Calculated properties

Calculations on Pm-3m Ti3InN(100) on Fm-3m GeTe(100) with r2SCAN+rVV10 yield a shortest distance across of 2.49 Å and an interface dipole of -0.750 eV.
Calculations on cubic Ta(110)/tetragonal Zr₃GeO₈(101), fit 2 with r2SCAN+rVV10 yield a shortest distance across of 2.05 Å and an interface dipole of 2.07 eV.
With r2SCAN+rVV10, we obtain for Fm-3m Ag(100) on I4/mmm CaO2(001) a shortest distance across of 2.28 Å and an interface dipole of 0.193 eV.
Calculations on trigonal Ta₂C(011̄1)/cubic ZnSe(110) with r2SCAN+rVV10 yield a shortest distance across of 2.01 Å and an interface dipole of 0.619 eV.
With r2SCAN+rVV10, we obtain for cubic VN(100)/cubic CdSe(100) a shortest distance across of 2.38 Å and an interface dipole of -0.572 eV.
With r2SCAN+rVV10, we obtain for hexagonal Lu(0001)/monoclinic ZrMo₂O₈(111̄) a shortest distance across of 2.06 Å.
With r2SCAN+rVV10, we obtain for hexagonal CdSe(101̄0)/tetragonal Y₂Ge₂O₇(001), fit 2 a shortest distance across of 2.23 Å.
With r2SCAN+rVV10, we obtain for Fm-3m Cu(100) on P21/c La2Si2O7(001) a shortest distance across of 2.00 Å and an interface dipole of 0.874 eV.